DFT results

1. PtCo3Si4 [R3]: PET-OMAD-S (machine-learned potential) shear modulus (Hill average) 82.59 GPa, Young's modulus (Hill average) 220.6 GPa, elastic constant C11 332.5 GPa, elastic constant C12 167.1 GPa, elastic constant C13 161.6 GPa, elastic constant C33 363.5 GPa
2. KCuTe [Cmcm]: SevenNet-l3i5 (machine-learned potential) (remark: doubtful: it relaxed to a cell whose proportions differ from the given one's by over 8%) shear modulus (Hill average) 4.78 GPa, Young's modulus (Hill average) 12.79 GPa, Poisson's ratio (Hill average) 0.338, longitudinal speed of sound in a polycrystal 2.460 km/s, transverse speed of sound in a polycrystal 1.218 km/s, elastic Debye temperature 119.5 K
3. CaZnO2 [P3121]: DFT (PBEsol) shear modulus (Hill average) 17.12 GPa, Young's modulus (Hill average) 48.84 GPa, elastic constant C11 147.8 GPa, elastic constant C12 129.0 GPa, elastic constant C13 76.61 GPa
4. YRuAl [P-62m]: PET-OMAD-S (machine-learned potential) shear modulus (Hill average) 41.56 GPa, Young's modulus (Hill average) 111.0 GPa, elastic constant C11 159.7 GPa, elastic constant C12 75.72 GPa, elastic constant C13 98.93 GPa, elastic constant C33 147.4 GPa
5. LaYCuZn [F-43m]: PET-MAD-S 1.6 (machine-learned potential) shear modulus (Hill average) 22.02 GPa, Young's modulus (Hill average) 58.67 GPa, elastic constant C11 82.48 GPa, elastic constant C12 46.12 GPa, elastic constant C44 25.04 GPa, Poisson's ratio (Hill average) 0.332
6. RbMg4P2As [P4/mmm]: PBEsol+D3(BJ) shear modulus (Hill average) 23.24 GPa, Young's modulus (Hill average) 57.36 GPa, elastic constant C11 97.30 GPa, elastic constant C12 19.00 GPa, elastic constant C13 13.55 GPa
7. Mo6PtAg [Pm-3]: PET-OMAD-S (machine-learned potential) shear modulus (Hill average) 90.87 GPa, Young's modulus (Hill average) 243.6 GPa, elastic constant C11 448.9 GPa, elastic constant C12 156.3 GPa, elastic constant C44 65.40 GPa, Poisson's ratio (Hill average) 0.340
8. FeGa2Te4 [P-42m]: MACE-MPA-0 (machine-learned potential) (remark: not the ground state) shear modulus (Hill average) 17.83 GPa, Young's modulus (Hill average) 45.54 GPa, elastic constant C11 49.90 GPa, elastic constant C12 26.24 GPa, elastic constant C13 27.01 GPa, elastic constant C33 45.76 GPa
9. ScB3N4 [P-43m]: PET-OMAD-S (machine-learned potential) shear modulus (Hill average) 131.8 GPa, Young's modulus (Hill average) 339.5 GPa, elastic constant C11 422.6 GPa, elastic constant C12 188.0 GPa, elastic constant C44 142.6 GPa, Poisson's ratio (Hill average) 0.287
10. Mn5Co [P-62m]: MEAM (force field) shear modulus (Hill average) 39.26 GPa, Young's modulus (Hill average) 108.2 GPa, elastic constant C11 206.3 GPa, elastic constant C12 127.5 GPa, elastic constant C13 109.4 GPa, elastic constant C33 226.4 GPa
11. SrCaAu2P2 [P-3m1]: PET-MAD-S 1.6 (machine-learned potential) shear modulus (Hill average) 39.40 GPa, Young's modulus (Hill average) 98.91 GPa, elastic constant C11 152.5 GPa, elastic constant C12 52.56 GPa, elastic constant C13 34.45 GPa, elastic constant C33 87.06 GPa
12. CsK3Au2Bi2 [Pm]: DFT (PBEsol) shear modulus (Hill average) 6.41 GPa, Young's modulus (Hill average) 16.89 GPa, Poisson's ratio (Hill average) 0.319, longitudinal speed of sound in a polycrystal 1.994 km/s, transverse speed of sound in a polycrystal 1.029 km/s